Relaxed structures from a DFT study of the aqueous cleavage of the Si-O bond of Si(CH3)(OH)2-OSiH3 (a cluster model of a low-k organosilicate) by OH⁻; 4 further explicit waters

They can include metastable forms and fragments. Learned potentials proposed many of the starting structures.

The reactants' complex (1 C, 17 H, 8 O and 2 Si atoms, charge -1, singlet), relaxed in B3LYP-D4 in a continuum of water:
28
pbc="F F F"
C -0.873 2.783 0.728
Si -0.378 1.12 0.068
O -0.132 0.008 1.195
O -1.544 0.677 -1.03
O 1.037 1.338 -0.798
Si 1.592 1.472 -2.331
O -1.828 -1.996 1.408
O 0.972 -2.593 -1.733
O 1.755 -1.741 0.727
O 0.047 0.713 3.737
O -1.729 -2.048 -1.362
H -1.8 2.713 1.32
H -0.084 3.194 1.38
H -1.044 3.5 -0.091
H -1.348 -2.711 1.851
H -1.627 -0.291 -1.219
H 0.796 2.456 -3.109
H 3.004 1.924 -2.28
H 1.537 0.164 -3.036
H -1.179 -1.225 1.369
H 1.322 -2.27 -0.861
H 1.308 -1.96 -2.386
H 2.603 -1.273 0.727
H 1.06 -1.033 0.921
H -0.821 1.072 3.972
H -0.035 0.467 2.767
H -1.822 -2.179 -0.388
H -0.788 -2.282 -1.545

The products' complex (1 C, 17 H, 8 O and 2 Si atoms, charge -1, singlet), relaxed in B3LYP-D4 in a continuum of water:
28
pbc="F F F"
C 0.348 1.442 -3.24
Si 0.538 0.248 -1.845
O -0.474 -1.047 -2.003
O 0.205 1.028 -0.43
O 0.778 -0.26 1.718
Si 1.194 0.544 3.057
O -2.399 1.717 0.031
O -2.672 -1.042 -0.411
O 2.082 -0.328 -1.861
O -1.226 -1.971 1.72
O 2.507 -1.756 0.415
H 0.521 0.944 -4.208
H -0.672 1.86 -3.251
H 1.06 2.278 -3.151
H -1.308 -1.054 -1.462
H 0.426 0.535 0.44
H 1.202 2.025 2.848
H 0.257 0.281 4.192
H 2.56 0.177 3.542
H -1.438 1.572 -0.158
H -2.222 -1.392 0.399
H -2.736 -0.074 -0.253
H -2.713 2.29 -0.684
H 2.318 -0.913 -1.094
H -1.667 -1.908 2.58
H -0.463 -1.315 1.765
H 2.139 -2.651 0.372
H 1.856 -1.229 0.973

An intermediate (1 C, 17 H, 8 O and 2 Si atoms, charge -1, singlet), relaxed in B3LYP-D4 in a continuum of water:
28
pbc="F F F"
C 2.012 -1.674 -0.749
Si 0.692 -0.4 -0.323
O -0.586 -0.169 -1.43
O 0.721 0.44 1.159
O -0.374 -1.669 0.525
Si -0.276 -3.221 0.991
O 1.551 0.996 -1.015
O -2.342 1.817 -0.45
O -2.759 -0.433 1.285
O 1.109 3.626 -0.959
O -0.433 2.954 1.254
H 2.79 -1.281 -1.42
H 1.57 -2.564 -1.227
H 2.512 -2.018 0.172
H -1.248 -0.871 -1.341
H 0.272 -0.071 1.847
H 0.914 -3.487 1.847
H -0.208 -4.163 -0.162
H -1.488 -3.568 1.782
H 1.846 0.824 -1.92
H -1.722 1.213 -0.915
H -1.755 2.313 0.167
H -2.738 0.38 0.737
H -1.925 -0.896 1.039
H 0.543 3.835 -1.717
H 1.255 2.637 -1.01
H -0.009 2.063 1.303
H 0.075 3.387 0.531
